Calculated properties

Within vdW-DF-cx, tetragonal HfSiTe in P4/nmm is found to have a barrier to sliding of 14.43 meV/Å² and a barrier to sliding, at the harder gap if there are two of 14.43 meV/Å².
Within r²SCAN+rVV10, TaSe2 in Ama2 is found to have a barrier to sliding of 0.27 meV/Å² and a barrier to sliding, at the harder gap if there are two of 0.27 meV/Å².
Zn2NCl in P-3m1 was studied in r²SCAN+D4, where its barrier to sliding equals 0.83 meV/Å² and its barrier to sliding, at the harder gap if there are two equals 0.83 meV/Å².
monoclinic Pb$_{2}$CaO$_{2}$Br$_{2}$ in C2/m was studied in r²SCAN+rVV10, where its barrier to sliding equals 7.25 meV/Å² and its barrier to sliding, at the harder gap if there are two equals 7.25 meV/Å².
Within optB86b-vdW, orthorhombic PbS in Cmcm is found to have a barrier to sliding of 1.97 meV/Å² and a barrier to sliding, at the harder gap if there are two of 1.97 meV/Å².
Sc2CI2 in P-3m1 was studied in r²SCAN+rVV10, where its barrier to sliding equals 1.13 meV/Å² and its barrier to sliding, at the harder gap if there are two equals 1.13 meV/Å².
Within vdW-DF-cx, rhombohedral SrBaAs in R$\bar{3}$m is found to have a barrier to sliding of 0.64 meV/Å² and a barrier to sliding, at the harder gap if there are two of 1.44 meV/Å².